Calculated properties

When W0.45Ta0.23B0.32 glass is calculated with r²SCAN (remark: a learned potential made the glass), the ρ (Kubo-Greenwood, 300 K) is 172 micro-ohm cm.

When Ni0.34Zr0.25Ti0.24P0.17 glass is calculated with r²SCAN (remark: a learned potential made the glass), the ρ (Kubo-Greenwood, 300 K) is 213 micro-ohm cm.

When Zr0.56Ir0.14Si0.05P0.25 glass is calculated with r²SCAN (remark: a learned potential made the glass), the ρ (Kubo-Greenwood, 300 K) is 232 micro-ohm cm.

When amorphous Ti69N31 is calculated with r²SCAN (remark: a learned potential made the glass; some cells are partly ordered), the ρ (Kubo-Greenwood, 300 K) is 221 micro-ohm cm.

When Ti–B glass (70 at.% Ti and 30 at.% B) is calculated with r²SCAN (remark: a learned potential made the glass), the ρ (Kubo-Greenwood, 300 K) is 214 micro-ohm cm.

We ran r²SCAN on Zr0.68Pt0.05Si0.08P0.19 glass (remark: a learned potential made the glass) and found that its ρ (Kubo-Greenwood, 300 K) is 198 micro-ohm cm.

We ran r²SCAN on amorphous Zr77Ni9P8Ta6 (remark: a learned potential made the glass) and found that its ρ (Kubo-Greenwood, 300 K) is 162 micro-ohm cm.

When Ni0.575Nb0.425 glass is calculated with r²SCAN (remark: a learned potential made the glass), the ρ (Kubo-Greenwood, 300 K) is 148 micro-ohm cm.

We ran r²SCAN on W0.64Si0.36 glass (remark: a learned potential made the glass) and found that its ρ (Kubo-Greenwood, 300 K) is 190 micro-ohm cm.

When Zr0.62B0.38 glass is calculated with r²SCAN (remark: a learned potential made the glass), the ρ (Kubo-Greenwood, 300 K) is 207 micro-ohm cm.

When W0.52Ta0.26Si0.15P0.07 glass is calculated with r²SCAN (remark: a learned potential made the glass), the ρ (Kubo-Greenwood, 300 K) is 182 micro-ohm cm.

When W0.57Nb0.12Si0.31 glass is calculated with r²SCAN (remark: a learned potential made the glass), the ρ (Kubo-Greenwood, 300 K) is 178 micro-ohm cm.

We ran r²SCAN on Mo0.72Ni0.16Nb0.12 glass (remark: a learned potential made the glass; some cells are partly ordered) and found that its ρ (Kubo-Greenwood, 300 K) is 112 micro-ohm cm.

We ran r²SCAN on amorphous Ni50W33B17 (remark: a learned potential made the glass) and found that its ρ (Kubo-Greenwood, 300 K) is 155 micro-ohm cm.

When Ca–Zr–Cu glass (40 at.% Ca, 40 at.% Zr and 20 at.% Cu) is calculated with r²SCAN (remark: a learned potential made the glass; the alloy has partly unmixed), the ρ (Kubo-Greenwood, 300 K) is 175 micro-ohm cm.

When amorphous Ca70Ti30 is calculated with r²SCAN (remark: a learned potential made the glass; the alloy has partly unmixed), the ρ (Kubo-Greenwood, 300 K) is 117 micro-ohm cm.